Computed values

## BaMgSe2 (space group Pnma)
r2SCAN+rVV10 results
volume per atom: 29.3 Å³ per atom

## CaMgCo2Si2 (space group P4/nmm)
r2SCAN+rVV10 results
density ρ: 3.96 g/cm³
signed distance to the hull of all other phases (positive above): 63 meV atom⁻¹
cohesive energy: 4.34 eV per atom
N(EF): 0.38 per eV per atom

## LaYO2(O2) (space group Cm)
DFT-r2SCAN results
volume per atom: 14.1 Å³ per atom

## Ag2CdSnSe2S2 (space group Pc), (010) surface
the study of adsorption in HSE06+D4 (starting from r2SCAN+rVV10's structures) results
adsorption energy ΔE_O calculated with HSE06+D4: 2.39 eV
adsorption energy ΔE_S calculated with HSE06+D4: 0.74 eV
ΔE_O* − ΔE_S* at the HSE06-D4 level: 1.65 eV

## MoB2O4 (space group I-42d)
r2SCAN+U results
magnetic moment: 0.19 μ_B/atom

## CaAl3 (space group Cmcm)
DFT-r2SCAN results
volume per atom: 20.9 Å³ per atom

## silver(III) fluoride (AgF3) (space group P6122)
DFT-HSE06 results
computed band-gap energy: 2.06 eV

## WONH (space group P3m1)
r2SCAN+rVV10 results
magnetic moment: 0.00 μ_B/atom

## Li2Cu2Mg2PH4Cl9 (space group P1)
DFT-HSE06 results
computed band-gap energy: 4.45 eV

## MgAuIn (space group F-43m)
DFT-PBEsol results
computed band-gap energy: 0.00 eV

## gallium orthovanadate (GaVO4) (space group Cmcm)
HSEsol results
volume per atom: 11.2 Å³ per atom

## Ba5Zn3O (space group P4/nmm)
r2SCAN+rVV10 results
formation energy per atom: -0.72 eV per atom